Computed values

crystal, symmetry, experimental value, functional, remark, result
rhombohedral perovskite BiAlO₃, -, "density 8.201 g/cm³ (perovskite, from unit-cell volume)", HSE06 hybrid DFT, -, computed smallest valence-to-conduction band separation at the same k-point 4.22 eV; volumetric mass density 8.49 g/cm³; energy above the convex hull of competing phases 70 meV atom⁻¹
ThGe2O6, P-31m, -, r2SCAN meta-GGA, -, computed smallest valence-to-conduction band separation at the same k-point 5.27 eV
K₂PdP₂, #141, -, HSE06 hybrid DFT, -, computed smallest valence-to-conduction band separation at the same k-point 1.36 eV
Na₂La₂Ti₃O₁₀, #139, band gap 3.5 eV (powder), HSE06 hybrid DFT, -, computed smallest valence-to-conduction band separation at the same k-point 3.82 eV
Nd2ZnTiO6, P21/c, -, HSE06 hybrid DFT, 4f levels left out, computed smallest valence-to-conduction band separation at the same k-point 4.71 eV
La2ZnO4, Cmce, -, HSE06 hybrid DFT, -, computed smallest valence-to-conduction band separation at the same k-point 3.29 eV
AlTaO₄, #65, -, HSE06 hybrid DFT, -, computed smallest valence-to-conduction band separation at the same k-point 3.49 eV
wulfenite (PbMoO4), I41/a, -, HSE06 hybrid DFT, -, computed smallest valence-to-conduction band separation at the same k-point 3.76 eV